Formula; System; Method; Remark; Result
surface reaction (CH3)2NNH2(ads) → N(CH3)2(ads) + NH2(ads) on NH-covered Mo(110) (10.7 NH per nm²); 1.12 nm² cell; harmonic transition-state theory on RPBE//rev-vdW-DF2; "may be too fast, as any rise to the separated fragments isn't counted; further bonds break past the saddle"; "lg(k_fwd/s⁻¹) at 200 °C 0.3; lg(k_fwd/s⁻¹) at 300 °C 2.4; lg(k_fwd/s⁻¹) at 400 °C 3.9"
elementary step cyclo[C(CH3)(SiCl)CHCHCHCH]* → (MeCp)* + SiCl* on Si-terminated (210) HfSi in the b < c < a axis convention; -; harmonic transition-state theory on r2SCAN+rVV10//rev-vdW-DF2; "the same calculation in rev-vdW-DF2 missed its lab check on barriers; a lower path, on which other bonds change too, may exist"; "lg(k_fwd/s⁻¹) at 200 °C 5.1; lg(k_fwd/s⁻¹) at 300 °C 6.5; lg(k_fwd/s⁻¹) at 400 °C 7.5; log10 of the site-normalized backward rate constant in s⁻¹ at unit coverages, 300 °C 4.2"
the reaction RuOF4* → RuF4* + O* on Ru(0001) precovered with 11.8 Si per nm²; 1.02 nm² cell; harmonic transition-state theory on rev-vdW-DF2; "this method missed its lab check on clean surfaces' barriers; the surface itself rearranges; an adsorbed state may be short-lived; it may split as it lands; the layer has a lower arrangement that the search missed; no saddle was found on the path; may be too fast, as any rise to the separated fragments isn't counted; further bonds break past the saddle"; "lg(k_fwd/s⁻¹) at 200 °C 13.0; lg(k_fwd/s⁻¹) at 300 °C 13.1; lg(k_fwd/s⁻¹) at 400 °C 13.1"
reaction Al(CH3)2Cl* → Al(CH3)Cl* + CH3* on Al-terminated Al3Ta(110) whose surface already holds 8.6 CH3 per nm²; 1.4 nm² cell; harmonic transition-state theory on optB88-vdW//rev-vdW-DF2; "the same calculation in rev-vdW-DF2 missed its lab check on clean surfaces' barriers; the layer has a lower arrangement that the search missed; the layer rearranges into a higher form than its reference, and a lower one may exist; may be too fast, as any rise to the separated fragments isn't counted"; "lg(k_fwd/s⁻¹) at 200 °C -25.4; lg(k_fwd/s⁻¹) at 300 °C -19.4; lg(k_fwd/s⁻¹) at 400 °C -15.1; common logarithm of the reaction probability per surface collision from the gas phase at 300 °C, layer blocking not included -30.9"
AlCl3* dissociation to AlCl2* + Cl* over Al-precovered, Al-terminated RuAl(100) (14.9 adatoms/nm²); 1.07 nm² cell; harmonic transition-state theory on r2SCAN+rVV10//rev-vdW-DF2; "the same calculation in rev-vdW-DF2 missed its lab check on clean surfaces' barriers; the layer is metastable; may be too fast, as any rise to the separated fragments isn't counted"; "lg(k_fwd/s⁻¹) at 200 °C 8.2; lg(k_fwd/s⁻¹) at 300 °C 9.1; lg(k_fwd/s⁻¹) at 400 °C 9.7; reactive sticking coefficient at 300 °C (log10) 0.0"
the reaction CH2C(O)CHC(O)O* → CHC(O)CHC(O)O* + H* on Rh(100); -; harmonic transition-state theory on RPBE//rev-vdW-DF2; -; "lg(k_fwd/s⁻¹) at 200 °C 6.1; lg(k_fwd/s⁻¹) at 300 °C 7.3; lg(k_fwd/s⁻¹) at 400 °C 8.2; log10 of the site-normalized backward rate constant in s⁻¹ at unit coverages, 300 °C 8.2"
reaction Hf(NH2)CpCl3* → HfCpCl3* + NH2* on Hf/N-terminated HfN(100); -; harmonic transition-state theory on rev-vdW-DF2; this method missed its lab check on barriers; "lg(k_fwd/s⁻¹) at 200 °C 1.6; lg(k_fwd/s⁻¹) at 300 °C 3.5; lg(k_fwd/s⁻¹) at 400 °C 4.8; log10 of the site-normalized backward rate constant in s⁻¹ at unit coverages, 300 °C 4.9"
dissociation of adsorbed HCOOH into adsorbed HCOO and H on CO-precovered Ir(111) (3.9 CO per nm²); 1.03 nm² cell; harmonic transition-state theory on r2SCAN+rVV10//rev-vdW-DF2; the same calculation in rev-vdW-DF2 missed its lab check on clean surfaces' barriers; "lg(k_fwd/s⁻¹) at 200 °C 9.3; lg(k_fwd/s⁻¹) at 300 °C 10.0; lg(k_fwd/s⁻¹) at 400 °C 10.5; log10 of the site-normalized backward rate constant in s⁻¹ at unit coverages, 300 °C 4.7"
the reaction Al(C2H5)2* → Al(C2H5)* + C2H5* on Al/Cu-terminated η2-CuAl(001) (axes b < c < a); -; harmonic transition-state theory on RPBE//rev-vdW-DF2; -; "lg(k_fwd/s⁻¹) at 200 °C 9.7; lg(k_fwd/s⁻¹) at 300 °C 10.3; lg(k_fwd/s⁻¹) at 400 °C 10.7; log10 of the site-normalized backward rate constant in s⁻¹ at unit coverages, 300 °C 5.7"
TaBr5* + Si* → TaBr4* + SiBr* on Si-terminated TaSi2(10-12) with a Si precoverage of 11.8 per nm²; 1.53 nm² cell; harmonic transition-state theory on rev-vdW-DF2; "this method missed its lab check on clean surfaces' barriers; the surface itself rearranges; may be too fast, as any rise to the separated fragments isn't counted"; "log10 of the forward rate coefficient in s⁻¹ per surface site at 200 °C, for unit coverages of the reactants 5.8; log10 of the forward rate coefficient in s⁻¹ per surface site at 300 °C, for unit coverages of the reactants 7.1; log10 of the forward rate coefficient in s⁻¹ per surface site at 400 °C, for unit coverages of the reactants 8.0"
the reaction Co(CO)* → Co* + CO* on Si-terminated CoSi2(111); -; harmonic transition-state theory on RPBE//rev-vdW-DF2; the barrier may be too low, as DFT didn't follow the whole path; "lg(k_fwd/s⁻¹) at 200 °C -4.5; lg(k_fwd/s⁻¹) at 300 °C -1.6; lg(k_fwd/s⁻¹) at 400 °C 0.5; log10 of the site-normalized backward rate constant in s⁻¹ at unit coverages, 300 °C 3.5"
AlI3* dissociation to AlI2* + I* over Al-precovered, Al-terminated Al3Ti(110) (17.1 adatoms/nm²); 1.4 nm² cell; harmonic transition-state theory on rev-vdW-DF2; "this method missed its lab check on clean surfaces' barriers; the surface itself rearranges; may be too fast, as any rise to the separated fragments isn't counted"; "lg(k_fwd/s⁻¹) at 200 °C 12.8; lg(k_fwd/s⁻¹) at 300 °C 12.8; lg(k_fwd/s⁻¹) at 400 °C 12.8"
H atom transfer from adsorbed HCN to the Al-terminated NiAl(100) surface, leaving CN*; -; harmonic transition-state theory on rev-vdW-DF2; this method missed its lab check on barriers; "lg(k_fwd/s⁻¹) at 200 °C 2.0; lg(k_fwd/s⁻¹) at 300 °C 4.1; lg(k_fwd/s⁻¹) at 400 °C 5.6; log10 of the site-normalized backward rate constant in s⁻¹ at unit coverages, 300 °C 4.7; reactive sticking coefficient at 300 °C (log10) 0.0"
F atom transfer from adsorbed SiFI to the Si-terminated Mo5Si3(110) surface, leaving SiI*; -; harmonic transition-state theory on optB88-vdW//rev-vdW-DF2; the same calculation in rev-vdW-DF2 missed its lab check on barriers; "lg(k_fwd/s⁻¹) at 200 °C 3.6; lg(k_fwd/s⁻¹) at 300 °C 5.1; lg(k_fwd/s⁻¹) at 400 °C 6.2; log10 of the site-normalized backward rate constant in s⁻¹ at unit coverages, 300 °C 8.2"
surface reaction SiH2I2* → SiHI2* + H* on NiSi (111), Ni/Si-terminated, carrying 1.9 EtCp per nm² beforehand; 1.54 nm² cell; harmonic transition-state theory on r2SCAN+rVV10//rev-vdW-DF2; "the same calculation in rev-vdW-DF2 missed its lab check on clean surfaces' barriers; the saddle has no imaginary mode on a rigid slab"; "lg(k_fwd/s⁻¹) at 200 °C 12.0; lg(k_fwd/s⁻¹) at 300 °C 12.0; lg(k_fwd/s⁻¹) at 400 °C 12.0; log10 of the site-normalized backward rate constant in s⁻¹ at unit coverages, 300 °C 2.4; common logarithm of the reaction probability per surface collision from the gas phase at 300 °C, layer blocking not included 0.0"
SiHCl3* → SiCl3* + H* on I-precovered, Si-terminated Mo3Si(110) (5.9 I/nm²); 1.35 nm² cell; harmonic transition-state theory on optB88-vdW//rev-vdW-DF2; "the same calculation in rev-vdW-DF2 missed its lab check on clean surfaces' barriers; the barrier may be too high, as the path starts above the reactants' lowest state; the layer rearranges into a higher form than its reference, and a lower one may exist; may be too fast, as any rise to the separated fragments isn't counted"; "lg(k_fwd/s⁻¹) at 200 °C -6.1; lg(k_fwd/s⁻¹) at 300 °C -3.0; lg(k_fwd/s⁻¹) at 400 °C -0.8; common logarithm of the reaction probability per surface collision from the gas phase at 300 °C, layer blocking not included -15.7"